DFT results

HSE06 hybrid DFT predicts that tetragonal LiCdPSe4 [#82] has a lattice constant a of 6.274 Å, a lattice constant c of 9.761 Å, a density of 4.029 g/cm³, a mean distance to the nearest neighbour of 2.323 Å and a shortest distance between two atoms of 2.208 Å.

r2SCAN+D3(BJ) gives Hf2TaSe6 [C2/m] a lattice constant a of 16.50 Å, a lattice constant b of 3.651 Å, a lattice constant c of 7.645 Å, a density of 7.615 g/cm³, a mean distance to the nearest neighbour of 2.624 Å and a β of the conventional cell of 106.6 °.

r2SCAN+rVV10 gives hexagonal MoSeTe [#186] a lattice constant a of 3.426 Å and a lattice constant c of 13.61 Å.

r2SCAN meta-GGA gives K2PdTe2 [Immm] a lattice constant a of 4.017 Å, a lattice constant b of 7.937 Å, a lattice constant c of 10.30 Å, a density of 4.449 g/cm³, a mean distance to the nearest neighbour of 3.015 Å and a mean distance from Pd to its 4 nearest neighbours of 2.666 Å.

r2SCAN meta-GGA gives O-site S (site 2 of 3) in monoclinic BaSrRhO3 [#12] (1-in-18 replacement) a lattice constant a of 13.91 Å, a lattice constant b of 3.880 Å, a lattice constant c of 7.676 Å, a mean distance from the doped site to its nearest neighbour of 2.314 Å and a change in volume per atom of 3.144 %.

Experiment gives BaTiO3 (P4mm) a = 3.98, c = 4.03 Å (tetragonal). HSE06 hybrid DFT gives tetragonal barium titanate a lattice constant a of 3.957 Å and a lattice constant c of 4.109 Å.

r2SCAN meta-GGA gives Ga-site Ge in tetragonal Zr2Pt2GaBi [#122] (1-in-4 replacement) a lattice constant a of 6.362 Å, a lattice constant c of 12.67 Å, a mean distance from the doped site to its 4 nearest neighbours of 2.676 Å and a change in volume per atom of 0.064 %.

DFT (PBEsol) predicts that a substitutional C impurity in 2H-germanium (1-in-48 replacement) has a lattice constant a of 3.966 Å, a lattice constant c of 6.541 Å, a mean distance from the doped site to its 4 nearest neighbours of 2.078 Å and a change in volume per atom of -2.624 %.

DFT (PBEsol) predicts that a (10-10) slab of FePt2 (~13 Å thick) has a lattice constant a of 2.720 Å, a lattice constant b of 7.332 Å, a mean distance to the nearest neighbour of 2.586 Å and a height between the outermost atoms of 10.87 Å.

r2SCAN meta-GGA gives Sc substituting for Bi in MgBi2O6 [P42/mnm] (1 in 8) a lattice constant a of 4.845 Å, a lattice constant c of 9.738 Å, a mean distance from the doped site to its 6 nearest neighbours of 2.105 Å and a change in volume per atom of -0.133 %.

r2SCAN meta-GGA gives Ti-site Cu in Heusler TiCo2Al (25% Cu-doped) a lattice constant a of 5.767 Å and a mean distance from the doped site to its 8 nearest neighbours of 2.461 Å.

DFT (PBEsol) gives a (110) film of Na2LiCoH6 (about 7 Å thick) a lattice constant a of 4.932 Å, a lattice constant b of 6.975 Å and a height between the outermost atoms of 7.164 Å.

r2SCAN meta-GGA predicts that Mn-site vanadium in cubic TaMn4Rh [#216] (1-in-16 replacement) has a lattice constant a of 6.654 Å, a mean distance from the doped site to its 6 nearest neighbours of 2.372 Å and a change in volume per atom of 0.891 %.

r2SCAN meta-GGA gives Y-site Hf in tetragonal Y4SiSb2 [#122] (1-in-16 replacement) a lattice constant a of 8.927 Å, a lattice constant c of 9.230 Å, a mean distance from the doped site to its 9 nearest neighbours of 3.195 Å and a change in volume per atom of -1.528 %.

DFT (PBEsol) predicts that cubic TiRuFeAl [#216] has a lattice constant a of 5.911 Å.

r2SCAN meta-GGA gives Zn-site In (site 1 of 4) in trigonal Mg3HgZn4Te8 [#156] (1-in-12 replacement) a lattice constant a of 4.480 Å, a lattice constant c of 29.35 Å, a mean distance from the doped site to its 4 nearest neighbours of 2.938 Å and a change in volume per atom of 1.649 %.

r2SCAN meta-GGA gives C substituting for N (site 1 of 4) in Sc6GaN7 [I4/mmm] (14.3% C) a lattice constant a of 3.191 Å, a lattice constant c of 31.20 Å, a mean distance from the doped site to its 6 nearest neighbours of 2.246 Å and a change in volume per atom of 1.805 %.

r2SCAN+D3(BJ) predicts that Hf substituting for Nb in 2H-NbSe2 [P63/mmc] (1 in 8) has a lattice constant a of 3.484 Å, a lattice constant c of 12.92 Å, a mean distance from the doped site to its 6 nearest neighbours of 2.650 Å and a change in volume per atom of 1.522 %.

r2SCAN meta-GGA gives O-site Cl (site 1 of 2) in inverse trirutile WV2O6 (1-in-24 replacement) a lattice constant a of 4.701 Å, a lattice constant c of 8.878 Å, a mean distance from the doped site to its 3 nearest neighbours of 2.312 Å and a change in volume per atom of 3.578 %.

DFT (PBEsol) gives Co-site Pd (next to 9 Co and 3 Ni) in rhombohedral Co3Ni3Cu [#160] (8.33% Pd-doped) a lattice constant a of 2.469 Å, a lattice constant c of 42.53 Å, a mean distance from the doped site to its 12 nearest neighbours of 2.492 Å and a change in volume per atom of 1.626 %.

DFT (PBEsol) gives rhombohedral Ti2Cr2CN3 [#166] a lattice constant a of 2.943 Å, a lattice constant c of 28.21 Å, a density of 5.976 g/cm³, a mean distance to the nearest neighbour of 2.057 Å and a shortest distance between two atoms of 2.018 Å.

r2SCAN meta-GGA gives trigonal Sr3Pt [#149] a lattice constant a of 7.435 Å and a lattice constant c of 7.103 Å.

r2SCAN meta-GGA predicts that Ge-site Nb in ilmenite-type zinc metagermanate (25% Nb-doped) has a lattice constant a of 5.071 Å, a lattice constant c of 13.81 Å, a mean distance from the doped site to its 6 nearest neighbours of 2.038 Å and a change in volume per atom of 3.981 %.

r2SCAN meta-GGA gives Si-site Ga (site 3 of 5) in trigonal Ge2Si5C [#156] (20% Ga-doped) a lattice constant a of 3.671 Å, a lattice constant c of 12.68 Å, a mean distance from the doped site to its 4 nearest neighbours of 2.428 Å and a change in volume per atom of 0.701 %.